Calculated properties

bare GaAs(111)A(2×2) slab, neutral Sn atom on Ga's site, slab model with a 1.66 nm² lateral cell; r2SCAN+rVV10; mean Sn–host bond length ⟨d⟩ at a site in the outermost atomic layer 2.74 Å; mean Sn–host bond distance with Sn in the 3rd atomic layer 2.66 Å; average bond length between Sn and its host neighbors in the fifth atomic layer 2.60 Å